- tetragonal PdSe(100)/α-GaGeTe(0001) interface: r²SCAN+rVV10 work of separation 0.42 J/m², shortest distance across 2.75 Å, interface dipole 0.95 eV
- hexagonal Be(0001)/cubic YPt3(111) interface: r²SCAN+rVV10 work of separation 3.89 J/m², shortest distance across 2.24 Å, contact potential 1.04 eV